Crystal  Space group  Functional  Elastic constant (C45) [GPa]  Elastic constant (C46) [GPa]  Elastic constant (C56) [GPa]
F10NbSb  P-1, #2  r2SCAN+rVV10  0.7  -1.7  -1.1